{"formula": "Cu9 Fe9 S16", "sg": "P-42m", "case": "(110) surface, outermost layer Cu2Fe2S4, subsurface Cu2Fe2S4 and Cu3Fe3S4", "xc": "DFT (r2SCAN)", "work function [eV]": 5.8}